Computed values

HSE06 gives Sr3In3Ge2NbO14 in P321, No. 150 a heat of formation of -2.3 eV/atom. PBEsol gives Al6N2P3As in P3m1, No. 156 a C44 of 37.58 GPa, a Hill-averaged Poisson ratio of 0.312, an empirically predicted hardness HV of 6.390 GPa, a speed of sound (longitudinal, polycrystalline) of 7.333 km s⁻¹, a polycrystalline transverse sound velocity of 3.831 km s⁻¹ and a Debye temperature ΘD from the average sound velocity of 494.6 K. GW (G0W0@PBEsol) predicts that Sc2VAsO8 in Amm2, No. 38 (+0.75% biaxial strain in the (001) plane) has an absorption edge at α = 10 μm⁻¹ of 6.120 eV, a reflectivity R(λ = 589 nm) of 9.435 %, a real part of the complex refractive index at 589 nm of 1.887, an extinction coefficient κ (λ = 589 nm) of 0.000, a real part of the complex refractive index at 193 nm of 2.637 and an extinction coefficient κ (λ = 193 nm) of 0.438. r2SCAN predicts that BaRhBiO6 in P-31c, No. 163 (remark: doubtful: the gap is so narrow that the bands may be crossed or inverted) has a calculated band gap Eg of 0.1 eV.